Computed values

Formula, Symmetry, Functional, Density [g/cm³], Average nearest-neighbor distance [angstrom], Cell parameter a [angstrom], b [angstrom], Unit cell dimension c [angstrom], Lattice angle β of the conventional cell [deg]
MgHfZr3N5, Cm, r²SCAN, 7.803, 2.235, 10.13, 4.522, 7.171, 134.9